Simulation summary

## amorphous Si3N4 with 4.3 NH2 and 4.3 NH per nm², reaction N-H* + Ru(EtCp)2 → N-Ru(EtCp)* + EtCpH (Ru(EtCp)2 = bis(ethylcyclopentadienyl)ruthenium) at a full inhibitor layer of acetic acid (bound by AcOH + NH2* → C2H3O2* + NH3; 4.3 per nm²), 1.16 nm² cell, gas at 10 Pa
transition-state theory on optB88-vdW//r2SCAN+rVV10 results
remark: not checked against measurements; a spectator ligand has slipped on or left its metal; its edge-sharing tetrahedra may be unusually reactive; one patch of a glass that a learned potential made; the slab has a lower form; with estimated vibrations
base-10 logarithm of the per-site net rate in s⁻¹ at 150 °C, assuming no competing reactions: -22.7
base-10 logarithm of the per-site net rate in s⁻¹ at 250 °C, assuming no competing reactions: -18.7
base-10 logarithm of the per-site net rate in s⁻¹ at 350 °C, assuming no competing reactions: -15.9

## ion-pair production in the gas phase (e + Ni(CO)(PH<sub>3</sub>) → PH<sub>3</sub>⁺ + Ni(CO)⁻ + e)
CCSD(T)//ωB97X-D3(BJ) results
remark: not checked against measurements; some of this molecule's thresholds have a large triples correction
thermodynamic threshold energy at 0 K: 10.67 eV

## 3C-silicon carbide, Ru in an interstitial position, in the growth that favours it most, with chemical potentials relative to the elements of -0.73 eV for Ru
r2SCAN with HSE06 band edges results
remark: a lower state may be missing; not checked against measurements
defect formation energy of the +2 charge state for E<sub>F</sub> at the valence band edge: 4.78 eV
defect formation energy of the +1 charge state for E<sub>F</sub> at the valence band edge: 6.77 eV
defect formation enthalpy with the Fermi energy at midgap: 7.01 eV

## gaseous ReO3Me, name: methyltrioxorhenium
binary-encounter-Bethe (BEB) theory on Hartree-Fock orbitals with an ωB97M-V threshold results
remark: not checked against measurements; Hartree-Fock's electronic state may differ from DFT's
100 eV total electron ionisation (EI) cross-section: 9.93 Å²
200 eV total electron ionisation (EI) cross-section: 8.57 Å²
500 eV total electron ionisation (EI) cross-section: 5.37 Å²
1000 eV total electron ionisation (EI) cross-section: 3.35 Å²

## gaseous MoOF, name: fluorooxomolybdenum
ωB97X-D3(BJ) results
harmonic frequency ω_1 (of 3 modes, lowest first): 186 cm^-1
harmonic frequency ω_2 (of 3 modes, lowest first): 650 cm^-1
harmonic frequency ω_3 (of 3 modes, lowest first): 1064 cm^-1

## freestanding (010) film of orthorhombic TiO<sub>2</sub> (brookite, space group Pbca) with a thickness of 3 cation layers, indexed on a 9.2 × 5.4 × 5.1 Å cell, bare
HSE06 on r2SCAN+rVV10 geometries results
remark: not checked against measurements; the k-mesh can miss a band edge
average ionization potential of the two surfaces: 8.57 eV
electron affinity referenced to the mean vacuum level of the two surfaces: 3.84 eV
computed energy gap (counting any surface states): 4.7 eV

## N on O's site in amorphous In-Ga-Zn oxide (In:Ga:Zn = 1:4:1), at an O site originally bonded to Ga at 1.85 Å, Ga at 1.90 Å, Ga at 2.13 Å, Zn at 2.20 Å
HISS results
remark: a learned potential made the glass; not checked against measurements, and a related check on crystals missed; a single hole may be bound too weakly; one site in one model
(0/-) thermodynamic transition level below the conduction band edge: 1.43 eV
(0/-) thermodynamic transition level above the valence band edge: 2.38 eV

## protonolysis reaction SiH<sub>2</sub>I<sub>2</sub>(g) + CH<sub>3</sub>OH(g) → SiHI<sub>2</sub>OCH<sub>3</sub>(g) + H<sub>2</sub>(g)
transition-state theory with Eckart tunneling on ωB97M-V//ωB97X-D3(BJ) results
remark: this method missed its lab check on rates
log10(k<sub>∞</sub>/cm³ molecule⁻¹ s⁻¹) at 100 °C: -29.9
log10(k<sub>∞</sub>/cm³ molecule⁻¹ s⁻¹) at 200 °C: -26.7
log10(k<sub>∞</sub>/cm³ molecule⁻¹ s⁻¹) at 300 °C: -24.6
log10(k<sub>∞</sub>/cm³ molecule⁻¹ s⁻¹) at 400 °C: -23.0